First-principles data

r2SCAN+rVV10 gives Rb2CuTe2 (space group C2/m) a Cu 3d partial density of states at the Fermi level per eV per Cu atom of 0.23, a Te 5s partial density of states at the Fermi level per eV per Te atom of 0.010 and a Te 5p partial density of states at the Fermi level per eV per Te atom of 0.58.